orthorhombic LaSbSe in Imm2, orthorhombic | r²SCAN+rVV10 | 450 nm reflectance: 30 % | 550 nm reflectance: 33 % | 633 nm reflectance: 36 % | 650 nm reflectance: 40 %
Ca2AuGa7 in P4mm | DFT (r2SCAN) | 450 nm reflectance: 62 % | 550 nm reflectance: 60 % | 633 nm reflectance: 62 % | 650 nm reflectance: 63 %
NdOs2 in P63/mmc | DFT (r2SCAN) | 450 nm reflectance: 58 % | 550 nm reflectance: 60 % | 633 nm reflectance: 65 % | 650 nm reflectance: 64 %
Pd2ZrSi in Cmcm | DFT (r2SCAN) | 450 nm reflectance: 51 % | 550 nm reflectance: 53 % | 633 nm reflectance: 52 % | 650 nm reflectance: 52 %
monoclinic SrMg9Zn3 in C2/m, monoclinic | DFT (r2SCAN) | 450 nm reflectance: 80 % | 550 nm reflectance: 80 % | 633 nm reflectance: 80 % | 650 nm reflectance: 80 %
CoPdSb in P4/nmm | DFT (r2SCAN) | 450 nm reflectance: 43 % | 550 nm reflectance: 54 % | 633 nm reflectance: 59 % | 650 nm reflectance: 59 %
tetragonal La2YIn in I4/mmm, tetragonal | DFT (r2SCAN) | 450 nm reflectance: 64 % | 550 nm reflectance: 63 % | 633 nm reflectance: 62 % | 650 nm reflectance: 62 %
hexagonal K2Zn2BiAs in P-6m2, hexagonal | r²SCAN+rVV10 | 450 nm reflectance: 37 % | 550 nm reflectance: 37 % | 633 nm reflectance: 30 % | 650 nm reflectance: 29 %
tetragonal La2NiGa8 in P4/mmm, tetragonal | DFT (r2SCAN) | 450 nm reflectance: 66 % | 550 nm reflectance: 69 % | 633 nm reflectance: 67 % | 650 nm reflectance: 67 %
tetragonal Ba2Mg3AlSn4 in P-4m2, tetragonal | DFT (r2SCAN) | 450 nm reflectance: 57 % | 550 nm reflectance: 53 % | 633 nm reflectance: 47 % | 650 nm reflectance: 47 %
orthorhombic YScAg4 in Cmmm, orthorhombic | DFT (r2SCAN) | 450 nm reflectance: 40 % | 550 nm reflectance: 57 % | 633 nm reflectance: 51 % | 650 nm reflectance: 50 %
Sc3Pd in Immm | DFT (r2SCAN) | 450 nm reflectance: 46 % | 550 nm reflectance: 53 % | 633 nm reflectance: 54 % | 650 nm reflectance: 55 %
orthorhombic TiRh2 in Pnma, orthorhombic | DFT (r2SCAN) | 450 nm reflectance: 58 % | 550 nm reflectance: 55 % | 633 nm reflectance: 57 % | 650 nm reflectance: 57 %
hexagonal Ti6FeGa2 in P-62m, hexagonal | DFT (r2SCAN) | 450 nm reflectance: 48 % | 550 nm reflectance: 52 % | 633 nm reflectance: 51 % | 650 nm reflectance: 51 %
hexagonal Ca3InO in P63/mmc, hexagonal | DFT (r2SCAN) | 450 nm reflectance: 44 % | 550 nm reflectance: 53 % | 633 nm reflectance: 48 % | 650 nm reflectance: 47 %
NiNb3S6 in P6322 | DFT (r2SCAN) | 450 nm reflectance: 41 % | 550 nm reflectance: 37 % | 633 nm reflectance: 31 % | 650 nm reflectance: 30 %